{"compound": "iron disilicide (110) surface", "space_group": "No. 123", "system": "5.7 Å thin film", "method": "HISS", "calculated band gap [eV]": 0.00, "lab value": "bulk FeSi2 (β, Cmce): band gap 0.86 eV (quasidirect)"}
{"compound": "InPd4Sb3", "space_group": "No. 44", "method": "rMS-RPBEl", "calculated band gap [eV]": 0.00}
{"compound": "Na3TaS4", "space_group": "I-42m", "system": "(100) surface, 9.2 Å film", "method": "r2SCAN", "calculated band gap [eV]": 1.97}
{"compound": "U2RuC2 (001) surface", "space_group": "No. 139", "system": "18.5 Å thin film", "method": "r2SCAN", "calculated band gap [eV]": 0.00}
{"compound": "ordered Mg0.4Cd0.6S0.2Te0.8 (11-20) surface", "space_group": "No. 160", "system": "6.7 Å thin film", "method": "r2SCAN", "calculated band gap [eV]": 2.30}
{"compound": "Au3Al2 (10-11) surface", "space_group": "No. 166", "system": "10.5 Å thin film", "method": "PBEsol", "calculated band gap [eV]": 0.00}
{"compound": "NbMoIr3Co3", "space_group": "No. 38", "method": "PBEsol+DMFT", "calculated band gap [eV]": 0.00}
{"compound": "Ca3Pd2Sn3", "space_group": "C2/m", "system": "(010) surface, 9.2 Å film", "method": "r2SCAN", "calculated band gap [eV]": 0.00}